Computed values

Q: What does r2SCAN give for C49-TiSi₂(010)/Si₀.₅Ge₀.₅(001) contact with Er replacing Ti at the interface (0.81 × 10¹⁴ atoms per square centimeter) (remark: an idealized interface; this method failed its lab check)?
A: The segregation energy referenced to the C49-TiSi₂ interior (negative favours the interface) is -1.32 eV and the change in electron barrier height upon doping is 0.01 eV.